Within LAK on r2SCAN geometries, an O atom (bonded to 2 Ga and 2 Zn; 3.22 Å from the defect) at an O vacancy holding two H (charge +2; as one H on metal and a hydroxyl; the missing O was bonded to 3 Zn; nearest metals Zn at 1.8 Å, Zn at 2.2 Å, Zn at 2.5 Å, Zn at 3.2 Å and In at 3.7 Å) in amorphous InGaZnO4 quenched at 270 K/ps (remark: such values missed their lab check; a learned potential made the glass) is found to have a C_Q(¹⁷O) of 3.44 MHz.
Within r2SCAN+rVV10//rev-vdW-DF2, iPr-dad adsorbed on Co/Si-terminated CoSi2(110) (iPr-dad: 1,4-diisopropyl-1,4-diazabutadiene) (remark: the same calculation in rev-vdW-DF2 missed its lab check) is found to have an adsorption energy (negative values indicate binding) of -3.12 eV and an energy of formation from CH4(g), NH3(g) and H2(g) of 6.28 eV.
Within r2SCAN+rVV10, an I atom (bonded to Si of the surface) of reacted HI (split into I (on Si) and H (on Si)) on bare, unpassivated NiSi(010) (space group No. 62, Pnma setting, b shortest) (coverage 0.89 per nm²) (remark: the thin slab distorts; the surface is metastable, as it has a lower form; other products may be lower) is found to have an I–Si bond length to the surface of 2.51 Å and a height above the topmost non-hydrogen atom of the adsorbate-free surface of 2.4 Å.
Within DD-PBE0 on HSE06 geometries, a nitrogen–silicon divacancy in beta-silicon nitride [P63/m] (charge +1, spin 1, on the N site with 3 Si at a mean 1.73 Å, about C1 symmetry, nucleus: Si with 4 N at 1.69 to 1.74 Å, 1.69 Å from the atom with the most spin) is found to have a spin density integrated over the atom's Voronoi cell of 0.013 electrons.
the gas-phase dissociative ionization e⁻ + TaF5(NCMe) → TaF5⁺ + MeCN + 2 e⁻ (NCMe: acetonitrile) was studied in B2GP-PLYP-D3(BJ)//ωB97X-D3(BJ) (remark: not checked against measurements), where its thermochemical threshold at 0 K equals 14.42 eV.
Within RPBE, a single molybdenum adatom on Co(0001) whose surface layer is a quarter Ni (remark: the same calculation in r2SCAN+rVV10 missed its lab check on metal adatoms; functionals disagree on its spin; the added element's arrangement is assumed) is found to have an adsorption energy referenced to the isolated gas-phase atom (negative if bound) of -3.399 eV.
Within DD-RSH-CAM, substitutional calcium on the hafnium site in HfO2 (hafnia) [Pca21] (remark: a further charge may be stable) is found to have a highest stable charge q of 0.00 e and a lowest stable defect charge state of -2 e.
Within RPBE//rev-vdW-DF2, hexagonal titanium diboride (remark: not checked against measurements) is found to have a ΔH_f(298 K), harmonic approximation of -1.039 eV/atom.
Within LAK + Landauer transport, the Σ85 (13 1 0)[001] symmetric tilt grain boundary in bcc W (remark: the same calculation in r2SCAN missed its lab check) is found to have a specific resistance (resistance × area) of 0.459 fΩ m², an electron reflection coefficient R (mean) of 26.4 % and a Landauer G/A of 0.5758 ×10¹⁵ S/m².
a 5-atom W nanocluster on the clean (10-10) face of wurtzite-type ZnO (unreacted with the surface) was studied in r2SCAN+rVV10 (remark: this method missed its lab check; a larger cell may hold a lower, longer shape; rests on an intact structure that is metastable against reacting with the surface; the flat form isn't level), where its energy of the heaped or upright form less the flat-lying form equals -0.98 eV.
Within DD-r2SCAN, substitutional molybdenum in cubic diamond (carbon) (net spin 1 μB at charge +1 and 2 μB at charge 0) (remark: such values missed their lab check) is found to have a photon energy of vertical emission on electron capture at charge +1, if radiative of 4.67 eV, an optical ionization energy (vertical) for electron detrapping from charge 0 of 4.86 eV, a vertical photoluminescence energy for hole capture at charge 0 of 0.72 eV and an optical ionization energy (vertical) for hole detrapping from charge +1 of 0.92 eV.
Within HSE06 on r2SCAN geometries, a Zn atom (bonded to 5 O at 2.00 to 2.17 Å) in amorphous 1:1:2 indium-gallium-zinc oxide (defect-free, quenched sample 2) (remark: such values missed their lab check; a learned potential made the glass) is found to have a nuclear quadrupole coupling constant C_Q of ⁶⁷Zn of 21.8 MHz.
Within ωB97M-V//ωB97X-D3(BJ), gaseous MoBr3I is found to have a spin multiplicity of the ground state of 3.
the ligand-exchange pathway from MoF6 + Al(CH3)3 to Mo(CH3)F5 + Al(CH3)2F in the gas phase was studied in ωB97X-D3(BJ), where its length of the newly formed Mo–C bond in the first product equals 2.11 Å, its Mo-C Mayer BO (bond formed, product 1) equals 1.10, its Hirshfeld charge q(Mo) in the first product equals 1.07 e, its interatomic distance R(Al-F) of the newly created bond in the second product equals 1.67 Å, its Mayer bond order of the new Al-F bond in the second product equals 1.06 and its charge on the aluminum centre in the second product by Hirshfeld partitioning equals 0.65 e.
Within transition-state theory on HSE06-D3(BJ)//r2SCAN+rVV10, the reaction SiCl2(g) + Cl* → SiCl3* (insertion in a surface bond) at a surface Si atom on Cl-covered Si(001)-2×1, strained by −1.5% in its plane (2.29 nm² cell) (remark: not checked against measurements) is found to have a log10(k/s⁻¹) from the adsorbed state at 800 °C of 9.7 and a log10(k/s⁻¹) from the adsorbed state at 1000 °C of 9.9.
the gas-phase reaction CH3C(CH2)NCH2 → CH3CCH + CH2NH was studied in ωB97M(2)//PBE0-D3(BJ) (remark: not checked against measurements), where its heat of reaction, ΔH, at 298 K equals 142.5 kJ/mol.
Within r2SCAN, a pair made of substitutional carbon on the oxygen site and an interstitial copper atom in quartz (silica) [P3221] (charge -1, C1 symmetry) is found to have an average C–Si bond length over 3 bonds to the defect C of 1.746 Å and a total spin magnetic moment of 0 μB.
Within ωB97M-V//r2SCAN+rVV10, the reaction Ru(tmm)(CO)3 → Ru(tmm)(CO)2* + CO (Ru(tmm)(CO)3 = tricarbonyl(trimethylenemethane)ruthenium) at a full inhibitor layer of 3-hexyne (bound by hexyne + H* → C6H11*; 3.0 per nm²) on hydroxylated m-ZrO2(-111), bridging OH coverage 4.5 nm⁻² (1.33 nm² cell) (remark: not checked against measurements; from a constrained structure, not a true saddle) is found to have an E_TS − E(separated reactants) of 3.75 eV, a ΔE‡ (from the adsorbed state) of 4.27 eV and an inhibitor-induced shift in transition-state energy (inhibited minus uninhibited surface, each at its best site) of 3.06 eV.
Within PBEsol, substitutional Si at the Al site in an amorphous Al2O3 stack between W(110) electrodes with 6.2 extra O/nm² (3.1 Å from the electrode's outer plane at interface 1, in the amorphous Al2O3, at a site bonded to 4 O, 8.8×10¹³ per cm²) (remark: one site in one model; not checked against measurements) is found to have a formation energy at the electrode's Fermi level (against Si and fcc Al) of 1.16 eV.
CH3NHCHCH2 adsorbed on Co/Si-terminated CoSi(100) was studied in detailed balance with unit sticking on rev-vdW-DF2 (remark: this method missed its lab check on binding energies), where its common logarithm of the desorption rate coefficient k_des in s⁻¹ at 200 °C equals 0.1, its common logarithm of the desorption rate coefficient k_des in s⁻¹ at 300 °C equals 3.3 and its common logarithm of the desorption rate coefficient k_des in s⁻¹ at 400 °C equals 5.5.
Within harmonic transition-state theory on RPBE//rev-vdW-DF2, the elementary step Mo(C6H6)* → Mo* + C6H6* over the (110) facet of molybdenum with oxygen preadsorbed at 10.7 atoms nm⁻² (1.12 nm² cell) (remark: the layer rearranges into a higher form than its reference, and a lower one may exist; the layer has a lower arrangement that the search missed; only an estimate, as no saddle converged) is found to have a log10 k_b (s⁻¹ per site, unit coverages) at 300 °C of 9.6.
Within CCSD(T)//ωB97X-D3(BJ), Br⁻ production by DEA to gas-phase GaBr2 with GaBr as the neutral fragment (remark: not checked against measurements) is found to have a thermochemical threshold at 0 K of -1.79 eV.
Within r2SCAN+rVV10, the reaction Ru(cymene)(chd) → Ru(chd)* + cymene* (Ru(cymene)(chd) = (1,3-cyclohexadiene)(p-cymene)ruthenium) on bare (001) face of TiSi2 in the C54 structure (Strukturbericht notation) (1.57 nm² cell) (remark: not checked against measurements; other bonds change too; the slab has a lower form) is found to have a reaction energy with the products still adsorbed and the surface annealed, referenced to the separated reactants of -3.48 eV.
α-ThSi2-type lanthanum digermanide [I41/amd] (r2SCAN structure) was studied in LAK + Boltzmann transport with a constant mean free path (remark: the same calculation in r2SCAN missed its lab check), where its 1/(e·abs(mean R_H)) at 295 K equals 1.17 ×10²² cm⁻³ and its Hall mobility at 295 K normalized to a 1 nm mean free path equals 2.96 cm² V⁻¹ s⁻¹.